DFT results

A C atom (in CHCl3MoO2; bonded to H and 2 O) of the adsorbed product of the step O-MoCl4* + HCOOH → O-MoCl3(O2CH)* + HCl (earlier: MoCl5 binds at O-H and loses Cl as HCl) on (101) face of alpha-cristobalite SiO2 carrying 4.9 hydroxyls per square nanometre as single silanols (adsorbed at a surface density of 0.61 × 10¹⁴ per cm²) was studied in r2SCAN ΔSCF on r2SCAN+rVV10 geometries (remark: not checked against measurements; the product may have lower forms; less sure, as electrons probably drifted into a level that the hole pulls down), where its C 1s XPS chemical shift with respect to C bound to H and 2 O in gas-phase HCOOH equals -0.85 eV and its final-state (screening) part of the C 1s shift (relative to C bonded to H and 2 O in gaseous HCOOH) equals -2.13 eV.